adsorbed CH<sub>3</sub>C(O)NC on Ir(111) by rev-vdW-DF2 => shortest C-Ir distance (adsorbate C, surface Ir) 2.04 Å, shortest O-Ir distance (adsorbate O, surface Ir) 2.08 Å, largest C-N bond length inside the adsorbate 1.34 Å, C–C bond length in the adsorbate 1.50 Å, largest C-H bond length inside the adsorbate 1.10 Å, r(C–O) within the adsorbate 1.29 Å